First-principles data

Q: What does r²SCAN+rVV10 give for a free-standing (100) film of 6 cation layers cut from cubic (fluorite, Fm-3m) CeO2 (with 1 NH3 taken up on each face per 29 Å² cell) (remark: not checked against measurements)?
A: The cation interlayer relaxation Δd_1,2 vs. bulk (counted from the surface inward, top and bottom averaged) is -0.7 %, the cation interlayer relaxation Δd_2,3 vs. bulk (counted from the surface inward, top and bottom averaged) is 0.1 % and the cation interlayer relaxation Δd_3,4 vs. bulk (counted from the surface inward, top and bottom averaged) is 0.0 %.

Task: estimate the optB88-vdW//rev-vdW-DF2 result for SiHF<sub>2</sub>* dissociation into SiF<sub>2</sub>* and H* on the Si-terminated C49-TiSi<sub>2</sub>(021) surface (a < c < b) (remark: the same calculation in rev-vdW-DF2 missed its lab check; the barrier may be too low, as DFT didn't follow the whole path).
Answer: energy barrier for the surface reaction from the adsorbed initial state 0.55 eV

Q: What does DFT (r2SCAN) give for an O atom (bonded to 2 In and 1 Ga; 3.36 Å from the defect) at an O vacancy (charge 0; the missing O was bonded to 2 Ga and 1 Zn; nearest metals Ga at 1.4 Å, Zn at 1.4 Å, Ga at 2.1 Å, Zn at 3.5 Å and Zn at 3.6 Å) in melt-quenched amorphous InGaZnO<sub>4</sub> (quench rate 3 K/ps) (remark: such values missed their lab check; a learned potential made the glass)?
A: The nuclear quadrupole coupling constant C_Q of ¹⁷O is 3.66 MHz and the asymmetry parameter η of the electric field gradient tensor is 0.31.

Task: estimate the HSE06 (partly with r²SCAN force constants) + T-matrix and Boltzmann transport result for zinc on a lattice site (Zn<sub>Si</sub>) in Si (silicon) (-2 charge state, 1 × 10²⁰ defects per cm³, at 300 K within the relaxation time approximation, excluding scattering by free carriers) (remark: the same calculation in r2SCAN missed its lab check on dopants that give free carriers).
Answer: frequency at which the cumulative κ<sub>L</sub> reaches 50% of its total 1.5 THz and phonon mean-free-path threshold below which 50% of heat conduction occurs 1900 nm

Task: estimate the transition-state theory on optB88-vdW//r²SCAN+rVV10 result for the reaction O-H* + SiMe2(nOct)(NMe2) → O-SiMe2(nOct)* + HNMe2 (SiMe2(nOct)(NMe2) = (dimethylamino)dimethyl(octyl)silane) on amorphous Al2O3 with 7.2 OH per nm² (2.22 nm² cell, gas at 10 Pa) (remark: not checked against measurements; one patch of a glass that a learned potential made; the slab has a lower form).
Answer: Arrhenius-form activation energy for release of the gaseous product from the surface at 250 °C 0.50 eV and log10 k<sub>des</sub> (k<sub>des</sub> in s⁻¹) for the gaseous product at 250 °C 11.4

Q: What does transition-state theory on rev-vdW-DF2//r²SCAN+rVV10 (no better than guessing on published processes) give for the initial uptake of tricarbonyl(trimethylenemethane)ruthenium after the inhibitor iodoethane (100 Pa; a layer with a one-molecule gap in each cell wherever it stays) on bare Ru(0001) against SiOCH (modelled by methylated amorphous SiO<sub>2</sub> with 2.8 Si-CH<sub>3</sub> and 1.4 OH per nm²) (at 10 Pa precursor) (remark: this method missed its lab check on sticking probabilities; first steps on ideal surfaces, not a film's selectivity; one patch of a glass that a learned potential made; the slab may have a lower form; this approach missed its lab check on selectivity; uptake on Ru(0001) may be too high; uptake on SiOCH may be too low)?
A: The log10(R_Ru(0001)/R_SiOCH) for uptake at 150 °C is 11.3.

Q: What does transition-state theory on optB88-vdW//r²SCAN+rVV10 (no better than guessing on published processes) give for the initial uptake of MoCl5 after the inhibitor 3-hexyne (100 Pa; a full layer wherever it stays) on Mo(110) (bare) against a-Si<sub>3</sub>N<sub>4</sub> terminated by NH<sub>2</sub> at 4.3 per nm² and NH at 4.3 per nm² (at 10 Pa precursor) (remark: r2SCAN+rVV10 missed its lab check on sticking probabilities; first steps on ideal surfaces, not a film's selectivity; one patch of a glass that a learned potential made; the limits are for a further step that takes 1 s or no time; the slab has a lower form; this approach missed its lab check on selectivity; uptake on Mo(110) is rough; uptake on Si3N4 may be too high)?
A: The lower bound on the uptake rate on Mo(110) relative to that on Si<sub>3</sub>N<sub>4</sub> at 400 °C, as log10 is -4.6, the lower bound on the uptake rate on Mo(110) relative to that on Si<sub>3</sub>N<sub>4</sub> at 550 °C, as log10 is -6.6, the maximum log10 ratio of uptake rates, Mo(110) over Si<sub>3</sub>N<sub>4</sub>, at 400 °C (upper bound) is 0.0 and the maximum log10 ratio of uptake rates, Mo(110) over Si<sub>3</sub>N<sub>4</sub>, at 550 °C (upper bound) is 0.0.

Task: estimate the r²SCAN+rVV10//rev-vdW-DF2 result for the step in which surface-bound Al(N(CH<sub>3</sub>)<sub>2</sub>)3 and TiF<sub>4</sub> react to leave Al(N(CH<sub>3</sub>)<sub>2</sub>)3F and TiF<sub>3</sub> bound to the aluminum-terminated (110) face of gamma-TiAl (remark: this method puts whole depositions too far uphill; the energy of spin polarization is rev-vdW-DF2's; the slab's lower magnetic state isn't used).
Answer: surface reaction energy ΔE, each adsorbate in its own cell 0.75 eV

Task: estimate the RPBE result for the Σ29 (730)[001] symmetric tilt grain boundary in rock-salt TiN (remark: not checked against measurements).
Answer: grain-boundary energy, γ<sub>GB</sub> 1.600 J m-2

Q: What does r²SCAN molecular dynamics give for the recoil ejection of NH2 from the surface of rearranged form of α-cristobalite SiO2(101) with NH2 (recoil: 6.516 eV to whole NH<sub>2</sub>, direction: outward normal, surface attachment: 1 N-Si bond, depth of group's N below highest atom: 0.89 Å, cell: 1.63 nm², temperature: 0 K, one trajectory)?
A: The NH<sub>2</sub> displacement along the outward normal at t = 6.23 fs is 0.52 angstrom, the NH<sub>2</sub> displacement along the outward normal at t = 14.63 fs is 1.07 angstrom, the NH<sub>2</sub> displacement along the outward normal at t = 24.56 fs is 1.51 angstrom, the NH<sub>2</sub> displacement along the outward normal at t = 39.56 fs is 2.00 angstrom and the NH<sub>2</sub> displacement along the outward normal at t = 58.04 fs is 2.52 angstrom.

Task: estimate the DFT (r2SCAN) result for F migration by the vacancy mechanism in monoclinic HfO2 [P21/c] (path: the lowest for long-range travel within one plane, on O's site, paired with a vacancy of O, charge +1) (remark: a rival form or path lies close; not checked against measurements).
Answer: lowest principal value of the elastic dipole difference, saddle point minus orientation-averaged ground state (positive = expansive) -7.4 eV, intermediate principal value of the saddle-point elastic dipole tensor relative to the orientation-averaged ground state (positive = expansive) -0.4 eV and largest principal value of the saddle-point elastic dipole tensor relative to the orientationally averaged ground-state dipole tensor (positive for lattice expansion) 5.4 eV

Task: estimate the B3LYP-D4/C-PCM result for the second intermediate in the aqueous cleavage of the Si-O bond of Si(OH)3-OHf(OH)3 (a cluster model of a silicate of Hf) by OH⁻ (3 further explicit waters, etchant at 1 mol/L, associative path; at this point: adduct).
Answer: silicon–oxygen separation along the bond to the leaving group 1.861 angstrom